## Y₄Po₃Te (space group #221)
DFT (r2SCAN) results
remark: doubtful: the cell and its end members may not have kept one structure
formation energy referenced to the Fm3̄m phases of YPo and YTe: 7.374 meV per atom